First-principles data

crystal & space group & theory & result \\
\hline
tetragonal Sc4Ge2O & No. 139 & r²SCAN & mean Bader charge (Sc) 1.51 e; mean Bader charge (Ge) -2.26 e; mean Bader charge (O) -1.52 e \\
orthorhombic La4AgAu3 & No. 25 & r²SCAN & mean Bader charge (La) 1.45 e; mean Bader charge (Ag) -1.20 e; mean Bader charge (Au) -1.54 e \\
Ag2PtF6 & R-3 & r2SCAN+rVV10 & mean Bader charge (Ag) 0.83 e; mean Bader charge (Pt) 1.97 e; mean Bader charge (F) -0.60 e \\
MgPd2Sb & Fm-3m & r²SCAN & mean Bader charge (Mg) 1.62 e; mean Bader charge (Pd) -0.82 e; mean Bader charge (Sb) 0.03 e \\
WCrSi4 & P4/mmm & r²SCAN & mean Bader charge (W) 0.08 e; mean Bader charge (Cr) 0.41 e; mean Bader charge (Si) -0.12 e \\
Sc2RhIr & P4/mmm & r²SCAN & mean Bader charge (Sc) 1.61 e; mean Bader charge (Rh) -1.48 e; mean Bader charge (Ir) -1.73 e \\
rhombohedral HfAu4Al2 & No. 166 & r²SCAN & mean Bader charge (Hf) 1.85 e; mean Bader charge (Au) -1.40 e; mean Bader charge (Al) 1.88 e \\
SrZn2Sn2 & I4/mmm & r²SCAN & mean Bader charge (Sr) 1.40 e; mean Bader charge (Zn) -0.26 e; mean Bader charge (Sn) -0.44 e \\
tetragonal EuNi2Si2 & No. 139 & r²SCAN & mean Bader charge (Eu) 1.38 e; mean Bader charge (Ni) -0.52 e; mean Bader charge (Si) -0.17 e \\
orthorhombic Ti3Ni2Cu & No. 65 & r²SCAN & mean Bader charge (Ti) 1.27 e; mean Bader charge (Ni) -1.38 e; mean Bader charge (Cu) -1.04 e \\
orthorhombic Y2Si3 & No. 44 & r²SCAN & mean Bader charge (Y) 1.62 e; mean Bader charge (Si) -1.08 e \\
hexagonal EuMgCd & No. 189 & r²SCAN & mean Bader charge (Eu) 1.11 e; mean Bader charge (Mg) 1.00 e; mean Bader charge (Cd) -2.11 e \\
hexagonal Hf5Ge3P & No. 193 & r²SCAN & mean Bader charge (Hf) 1.31 e; mean Bader charge (Ge) -1.66 e; mean Bader charge (P) -1.56 e \\
triclinic FrTaSiS5 & No. 2 & r2SCAN+rVV10 & mean Bader charge (Fr) 0.85 e; mean Bader charge (Ta) 2.22 e; mean Bader charge (Si) 2.68 e; mean Bader charge (S) -1.15 e \\
CuAu8Zn2 & C2/m & r²SCAN & mean Bader charge (Cu) 0.42 e; mean Bader charge (Au) -0.22 e; mean Bader charge (Zn) 0.69 e \\
tetragonal Co3Ga & No. 139 & r²SCAN & mean Bader charge (Co) -0.06 e; mean Bader charge (Ga) 0.19 e \\
orthorhombic Y2AgTe & No. 63 & r2SCAN+rVV10 & mean Bader charge (Y) 1.63 e; mean Bader charge (Ag) -1.74 e; mean Bader charge (Te) -1.53 e \\
orthorhombic Y6Pd5Sn & No. 65 & r²SCAN & mean Bader charge (Y) 1.64 e; mean Bader charge (Pd) -1.67 e; mean Bader charge (Sn) -1.47 e \\
orthorhombic Hf5TaRu6 & No. 71 & r²SCAN & mean Bader charge (Hf) 1.57 e; mean Bader charge (Ta) 1.17 e; mean Bader charge (Ru) -1.50 e \\
tetragonal NbVB & No. 139 & r²SCAN & mean Bader charge (Nb) 1.08 e; mean Bader charge (V) 0.57 e; mean Bader charge (B) -1.65 e \\
Sc2TaRu5Si2 & P4/mbm & r²SCAN & mean Bader charge (Sc) 1.65 e; mean Bader charge (Ta) 1.28 e; mean Bader charge (Ru) -1.17 e; mean Bader charge (Si) 0.64 e \\
orthorhombic KCeAuS3 & No. 63 & r2SCAN+rVV10 & mean Bader charge (K) 0.83 e; mean Bader charge (Ce) 1.93 e; mean Bader charge (Au) -0.01 e; mean Bader charge (S) -0.92 e \\
tetragonal Nb7W & No. 139 & r²SCAN & mean Bader charge (Nb) 0.15 e; mean Bader charge (W) -1.03 e \\
Ba12Ag6Al & Im-3 & r²SCAN & mean Bader charge (Ba) 0.88 e; mean Bader charge (Ag) -1.24 e; mean Bader charge (Al) -2.24 e \\
orthorhombic Sr2MnTe3 & No. 62 & r2SCAN+rVV10 & mean Bader charge (Sr) 1.50 e; mean Bader charge (Mn) 0.90 e; mean Bader charge (Te) -1.30 e \\
tetragonal FePd6Sn & No. 123 & r²SCAN & mean Bader charge (Fe) 0.86 e; mean Bader charge (Pd) -0.29 e; mean Bader charge (Sn) 0.87 e \\
tetragonal Ca2IrCuN & No. 123 & r²SCAN & mean Bader charge (Ca) 1.38 e; mean Bader charge (Ir) -0.45 e; mean Bader charge (Cu) -0.93 e; mean Bader charge (N) -1.39 e \\
monoclinic Y2PtAu & No. 11 & r²SCAN & mean Bader charge (Y) 1.74 e; mean Bader charge (Pt) -1.92 e; mean Bader charge (Au) -1.57 e \\
monoclinic TlInS & No. 11 & r2SCAN+rVV10 & mean Bader charge (Tl) 0.41 e; mean Bader charge (In) 0.63 e; mean Bader charge (S) -1.04 e \\
orthorhombic Zr6RuN4 & No. 63 & r²SCAN & mean Bader charge (Zr) 1.70 e; mean Bader charge (Ru) -2.38 e; mean Bader charge (N) -1.95 e \\
LaYS3 & Pnma & r²SCAN & mean Bader charge (La) 1.92 e; mean Bader charge (Y) 2.04 e; mean Bader charge (S) -1.32 e \\
orthorhombic ordered Hf0.5Zr1.5Ir & No. 26 & r²SCAN & mean Bader charge (Hf) 1.45 e; mean Bader charge (Zr) 1.46 e; mean Bader charge (Ir) -2.92 e \\